MACE-MPA-0 (machine-learned potential) run on Pb2CdSnSe4 (R3m), -0.8% uniaxial strain along [0001] finished: lowest zone-center optical phonon frequency (negative if imaginary) = 38.24 cm^-1
r2SCAN+D3(BJ)-ATM run on Sb2Se2BrCl (Cm) finished: directional harmonic mean hole mass ⟨1/m_h*⟩⁻¹ = 0.911 m0, excess enthalpy over a mechanical mixture of P63mc SbSeCl and P63mc SbSeBr = 1.302 meV per atom
r2SCAN+D3(BJ)-ATM run on Sc2SiSe (R-3m) finished: atomic volume = 20.3 Å³ per atom
r2SCAN meta-GGA run on YPt3Ge (P4mm) finished: atomic volume = 18.6 Å³ per atom
optPBE-vdW run on CaAuAs (P-6m2), +4.5% uniaxial strain along [1-100] finished: calculated electronic band gap = 0.00 eV
r2SCAN+D3(BJ) run on In2Ga2AlAs3P2 (Cm) finished: directional harmonic mean hole mass ⟨1/m_h*⟩⁻¹ = 0.182 m0, excess enthalpy over a mechanical mixture of Imm2 In2Ga2AlP5 and Imm2 In2Ga2AlAs5 = 6.421 meV per atom
TASK run on KNa2ZnH5 (Immm) finished: directional harmonic mean hole mass ⟨1/m_h*⟩⁻¹ = 0.613 m0
r2SCAN+D4 run on MgInAlS4 (I-4) finished: average electron effective mass = 0.32 m0
r2SCAN+rVV10 run on Sr3Hf2TiPt6 (Cmmm) finished: density of electronic states g(E) within roughly 0.4 eV on either side of the Fermi level = 0.555 states/eV per atom
B3LYP run on CsKAuP (P21/m), at 2 GPa finished: calculated electronic band gap = 1.82 eV
DFT-LDA run on YHBrI (R3m) finished: bulk modulus K = 34 GPa
r2SCAN meta-GGA run on RbScTe2 (R-3m) finished: calculated electronic band gap = 1.19 eV
PET-OMat-S (machine-learned potential) run on LiGeP (R3m) finished: G_H = 32.85 GPa, E_VRH = 74.93 GPa, second-order elastic constant C11 = 112.2 GPa, second-order elastic constant C12 = 18.55 GPa, second-order elastic constant C13 = 6.53 GPa, second-order elastic constant C33 = 51.05 GPa
r2SCAN meta-GGA run on CoB (cobalt monoboride) (Pnma), +3% biaxial strain in the (010) plane, other dimensions held finished: density of electronic states g(E) within roughly 0.2 eV on either side of the Fermi level = 0.277 states/eV per atom, E_strained − E_unstrained = 28.91 meV per atom, mean in-plane stress σ_∥ (positive = tensile) = 18.86 GPa
DFT-LDA run on Cd4ZnSeTe4 (I-4m2), -2.25% biaxial strain in the (001) plane finished: E_strained − E_unstrained = 4.764 meV per atom, mean in-plane stress σ_∥ (positive = tensile) = -1.113 GPa
PET-OMat-S (machine-learned potential) run on TiBiSe2 (P-6m2) finished: lowest zone-center optical phonon frequency (negative if imaginary) = 38.32 cm^-1
DFT-LDA run on Zr3CoZn2 (P4/mmm) (remark: not the ground state; doubtful) finished: atomic volume = 16.4 Å³ per atom
PET-MAD-S 1.6 (machine-learned potential) run on LiAgIn2Se3Te (P1) finished: atomic volume = 28.6 Å³ per atom
HSE06 hybrid DFT run on CsKNa2Te2 (P4mm) finished: calculated minimum direct band gap = 2.717 eV, directional harmonic mean hole mass ⟨1/m_h*⟩⁻¹ = 0.976 m0
r2SCAN meta-GGA run on Ba4H4At3Cl (I4mm) finished: static dielectric constant κ = 9.8
DFT (PBEsol) run on TaAu5 (C2/m), at 9 GPa (remark: without LO-TO splitting) finished: highest phonon wavenumber at q = 0 (without LO–TO splitting) = 178 cm^-1
WC run on Be4TeO3 (P-43m) (remark: doubtful: it includes the strain energy of another functional's geometry) finished: formation energy per atom = -1.47 eV/atom
DFT (PBEsol) run on VPt2 (I4/mmm) (remark: without LO-TO splitting) finished: highest phonon wavenumber at q = 0 (without LO–TO splitting) = 190 cm^-1
GW (G₀W₀@r2SCAN) run on Al3PSb2 (P3m1) finished: calculated electronic band gap = 0.98 eV
HSE06 hybrid DFT run on Ca6Se4S (C2) finished: formation energy per atom = -1.98 eV/atom
r2SCAN meta-GGA run on Ga4P2AsSb (P-4m2) (remark: without LO-TO splitting) finished: highest phonon wavenumber at q = 0 (without LO–TO splitting) = 359 cm^-1
HSE06 hybrid DFT run on KLaTi2O6 (C2/m) finished: atomic volume = 16.8 Å³ per atom
HSE12 run on TlCu3O2 (P2) finished: calculated minimum direct band gap = 1.019 eV
r2SCAN meta-GGA run on NaScPoTe (R-3m) finished: calculated electronic band gap = 0.75 eV
HSE06+BSE run on ordered Mg0.4Zn0.6O (I4/mmm), +3% biaxial strain in the (001) plane finished: n_BSE(589 nm) = 2.041
HSE12s+SOC run on SrYAl4 (F-43m) finished: atomic volume = 21.8 Å³ per atom
BEEF-vdW run on ZrTiTe4 (P2/m) finished: atomic volume = 30.2 Å³ per atom